Simulation summary

Q: What does DD-PBE0 give for As substituting for Si at the Σ9 (221)[1-10] symmetric tilt grain boundary in diamond-cubic Si (q = +1, 1 solute atom per 1.33 nm²) (remark: not checked against measurements; no finite-size charge correction)?
A: The E_seg at the most favorable segregation site, relative to a substitutional site in bulk Si (negative if bound) is -0.12 eV.